DFT results

Q: What does PBEsol give for an α-In2Se3-type monolayer of Ga2S3 at the transition state of uniform reversal with its dipole opposite to the polar form's (the polar form is taken with its fourfold metal below and sixfold above, in an applied vertical field D/ε0, positive upward, atoms held fixed) (remark: not checked against measurements)?
A: The ΔE vs. polar phase (field of -2 V/nm) is 138.10 meV per 5-atom cell, the ΔE vs. polar phase (field of -1 V/nm) is 129.01 meV per 5-atom cell, the ΔE vs. polar phase (field of -0.4 V/nm) is 123.55 meV per 5-atom cell, the ΔE vs. polar phase (field of 0 V/nm) is 119.91 meV per 5-atom cell, the ΔE vs. polar phase (field of 0.4 V/nm) is 116.27 meV per 5-atom cell and the ΔE vs. polar phase (field of 1 V/nm) is 110.81 meV per 5-atom cell.